DFT results

We ran ωB97X-D3(BJ) on gaseous Ti(CH3)(NH2)2Cl and found that its dipole moment μ is 3.06 D.

We ran ωB97X-D3(BJ) on gaseous Mo(PhMe)2 and found that its dipole moment μ is 0.47 D.

When gaseous RhH(acac)Br (acac: acetylacetonate) is calculated with ωB97X-D3(BJ), the dipole moment μ is 7.01 D.

We ran ωB97X-D3(BJ) on gaseous Ir(SiH3)2Cl3 (remark: a species has a lower, rearranged form) and found that its dipole moment μ is 1.92 D.

When gaseous CH3N(CH3)SiH2GeH3 is calculated with ωB97X-D3(BJ), the dipole moment μ is 1.23 D.

We ran rev-vdW-DF2 on gaseous CoC16H34N4, the monomer of Co2(C8H17N2)4 (C8H17N2 has SMILES CC[N-]C(C)=NC(C)(C)C) (from the crystal with space group P21/c, 4 formula units per primitive cell) and found that its dipole moment μ is 0.19 D.

We ran ωB97X-D3(BJ) on gaseous Sc(NH2NH)Cp2 and found that its dipole moment μ is 2.41 D.

When gaseous SiCl2(OCH3)2 is calculated with ωB97X-D3(BJ), the dipole moment μ is 0.12 D.